{"compound": "Cs₂Sc₂US₆", "space_group": "No. 12", "method": "r²SCAN+rVV10 shifted to the HSE06 gap", "n_∞": 2.13, "ε_∞": 4.55, "n(589 nm)": 2.23, "long-wavelength birefringence": 0.157, "birefringence Δn at 589 nm": 0.212, "energy at which direct absorption first reaches 1 per micrometre [eV]": 2.63}
{"compound": "TiTa₂Pt", "space_group": "No. 40", "method": "r2SCAN meta-GGA", "average volume per atom [Å³ per atom]": 16.7}
{"compound": "YNiAl₆", "space_group": "No. 123", "method": "r2SCAN meta-GGA", "avg. Bader vol. (Y) [Å³]": 17.1, "avg. Bader vol. (Ni) [Å³]": 29.1, "avg. Bader vol. (Al) [Å³]": 15.4}
{"compound": "EuPdP", "space_group": "No. 194", "method": "r2SCAN meta-GGA", "average partial charge on europium by Bader partitioning [e]": 1.48, "average partial charge on palladium by Bader partitioning [e]": -0.56, "average partial charge on phosphorus by Bader partitioning [e]": -0.92}
{"compound": "Sr₆InGa", "space_group": "No. 139", "method": "r2SCAN meta-GGA", "closest Sr–Ga contact distance [Å]": 3.45, "closest Sr–In contact distance [Å]": 3.45, "closest Sr–Sr contact distance [Å]": 3.79}
{"compound": "La3IrSb", "space_group": "Pnma", "method": "r²SCAN+rVV10", "resistivity–mean free path product along the worst axis [×10⁻¹⁶ Ω m²]": 54.6}
{"compound": "Mn₃Sn₂Ge", "space_group": "No. 191", "method": "r2SCAN meta-GGA", "average partial charge on manganese by Bader partitioning [e]": 0.24, "average partial charge on tin by Bader partitioning [e]": -0.15, "average partial charge on germanium by Bader partitioning [e]": -0.42}
{"compound": "K₂TiH₂F₈", "space_group": "No. 14", "method": "HSE06 hybrid DFT", "theoretical bandgap [eV]": 7.03}
{"compound": "ScAg2Ga", "space_group": "P63/mmc", "method": "r2SCAN meta-GGA", "reflectance dip wavelength [nm]": 400, "reflectivity at the dip wavelength [%]": 48}
{"compound": "K₆SBr₂Cl₂", "space_group": "No. 12", "method": "r²SCAN+rVV10", "electric field gradient V_zz at S [×10²¹ V/m²]": 2.08, "(V_xx − V_yy)/V_zz at the S site": 0.46, "abs(C_Q) for S [MHz]": 3.49, "maximum sulfur nuclear quadrupole resonance (NQR) frequency [MHz]": 1.80, "electric field gradient V_zz at Br [×10²¹ V/m²]": -1.19, "(V_xx − V_yy)/V_zz at the Br site": 0.79}
{"compound": "Ca₂Pd₄GeP₃", "space_group": "No. 115", "method": "r2SCAN meta-GGA", "imaginary dielectric function ε_2 (interband only) at 0.5 eV": 59, "imaginary dielectric function ε_2 (interband only) at 0.75 eV": 39, "imaginary dielectric function ε_2 (interband only) at 1 eV": 29, "imaginary dielectric function ε_2 (interband only) at 1.25 eV": 23, "imaginary dielectric function ε_2 (interband only) at 1.5 eV": 20, "imaginary dielectric function ε_2 (interband only) at 2 eV": 10}
{"compound": "Sc2Se3", "space_group": "R-3c", "method": "r²SCAN shifted to the HSE06 gap", "theoretical absorption onset relative to the band gap [eV]": 0.19, "energy at which direct absorption first reaches 10 per micrometre [eV]": 2.59, "direct absorption coefficient at 589 nm [per μm]": 0.00, "maximum theoretical PV efficiency for a 0.5-micrometer-thick absorber (direct absorption only) [%]": 16.9}
{"compound": "HfZr₆Ti", "space_group": "No. 38", "method": "r2SCAN meta-GGA", "imaginary dielectric function ε_2 (interband only) at 3 eV": 16, "imaginary dielectric function ε_2 (interband only) at 5 eV": 8.0}
{"compound": "SrSbO₂Te", "space_group": "No. 63", "method": "r2SCAN meta-GGA", "closest Sb–O contact distance [Å]": 2.09, "closest Sr–O contact distance [Å]": 2.50, "closest Sr–Te contact distance [Å]": 3.56}
{"compound": "MgHfN2", "space_group": "Pnma", "method": "r2SCAN meta-GGA", "electric field gradient V_zz at Mg [×10²¹ V/m²]": 0.70, "(V_xx − V_yy)/V_zz at the Mg site": 0.71, "abs(C_Q) for Mg [MHz]": 3.38, "maximum magnesium nuclear quadrupole resonance (NQR) frequency [MHz]": 0.938, "electric field gradient V_zz at Hf [×10²¹ V/m²]": 6.97, "(V_xx − V_yy)/V_zz at the Hf site": 1}
{"compound": "MgAl₂Te₄", "space_group": "No. 82", "method": "r²SCAN+rVV10", "∂E_g/∂p [meV/GPa]": -72.3, "theoretical slope of E_g versus the natural logarithm of volume [eV]": 2.30, "hydrostatic bulk modulus [GPa]": 31.8}
{"compound": "AgCd₂(BO₃)₂", "space_group": "No. 2", "method": "r2SCAN meta-GGA", "energy separation to the next valence band of the same spin [eV]": 0.59}
{"compound": "Ca2PdRuO6", "space_group": "C2/m", "method": "r2SCAN meta-GGA", "number of electrons in occupied 4d states per Pd atom": 8.1, "centre of gravity of the occupied Pd 4d states with respect to the Fermi energy [eV]": -4.24, "number of electrons in occupied 4d states per Ru atom": 5.7, "centre of gravity of the occupied Ru 4d states with respect to the Fermi energy [eV]": -4.67, "number of electrons in occupied 2p states per O atom": 5.0, "centre of gravity of the occupied O 2p states with respect to the Fermi energy [eV]": -3.99}
{"compound": "Am₃O₄Br", "space_group": "No. 63", "method": "r2SCAN meta-GGA", "net spin moment [Bohr magnetons per atom]": 2.25}
{"compound": "TiTaAl₆", "space_group": "No. 123", "method": "r2SCAN meta-GGA", "closest Al–Al contact distance [Å]": 2.70, "closest Ta–Al contact distance [Å]": 2.70, "closest Ti–Al contact distance [Å]": 2.70}
{"compound": "CsPSeS₂", "space_group": "No. 71", "method": "r²SCAN+SOC", "r²SCAN bandgap including SOC [eV]": 1.78}
{"compound": "TlInVBr6", "space_group": "P-31c", "method": "r²SCAN+U+rVV10", "distance to the convex hull [meV per atom]": 28, "density [g/cc]": 4.83, "ΔE_f with SOC [eV atom⁻¹]": -1.020}
{"compound": "KPuCl₅", "space_group": "No. 15", "method": "r²SCAN+rVV10", "closest Pu–Cl contact distance [Å]": 2.54, "closest K–Cl contact distance [Å]": 3.11}
{"compound": "Na₂Fe(SO₄)F₃", "space_group": "No. 11", "method": "r²SCAN+U", "energy separation to the next valence band of the same spin [eV]": 0.00}
{"compound": "Sr2InGaO5", "space_group": "Cmc21", "method": "r2SCAN meta-GGA", "Pugh's ductility index (B/G)": 1.81, "longitudinal speed of sound [km/s]": 5.66, "transverse sound velocity [km/s]": 3.19, "Debye sound velocity v_D [km/s]": 3.55, "Debye temperature θ_D [K]": 443, "minimum lattice contribution to the thermal conductivity [W/m-K]": 1.2}
{"compound": "SrCu2O4", "space_group": "I41/a", "method": "HSE06 hybrid DFT", "theoretical min. direct gap [eV]": 2.31, "theoretical band gap including spin-orbit coupling [eV]": 2.31}
{"compound": "MoNi₆Cu", "space_group": "No. 123", "method": "r2SCAN meta-GGA", "resistivity–mean free path product along the worst axis [×10⁻¹⁶ Ω m²]": 22.7, "charge-current spin polarization P_j [%]": -15}
{"compound": "TaWAl₆", "space_group": "No. 123", "method": "r2SCAN meta-GGA", "modulus of elasticity in shear [GPa]": 98.0, "elastic modulus [GPa]": 242, "Poisson's ratio σ": 0.23, "density [g/cc]": 7.16, "hydrostatic bulk modulus [GPa]": 150, "elastic anisotropy (universal index)": 0.99}
{"compound": "Rb₈Tl₁₁", "space_group": "No. 167", "method": "r2SCAN meta-GGA", "saturation magnetisation μ_0M_s [T]": 0.011, "spin polarization at E_F [%]": 10}
{"compound": "Mn2ZrF8", "space_group": "C2/m", "method": "r²SCAN+U", "average partial charge on manganese by Bader partitioning [e]": 1.68, "average partial charge on zirconium by Bader partitioning [e]": 2.90, "average partial charge on fluorine by Bader partitioning [e]": -0.78}
{"compound": "Ba₃SrO₄", "space_group": "No. 65", "method": "r2SCAN meta-GGA", "Pugh's ductility index (B/G)": 1.93, "longitudinal speed of sound [km/s]": 4.82, "transverse sound velocity [km/s]": 2.67, "Debye sound velocity v_D [km/s]": 2.97, "Debye temperature θ_D [K]": 324, "minimum lattice contribution to the thermal conductivity [W/m-K]": 0.76}
{"compound": "Ni₉RhPt₂", "space_group": "No. 123", "method": "r2SCAN meta-GGA", "average volume per atom [Å³ per atom]": 11.8}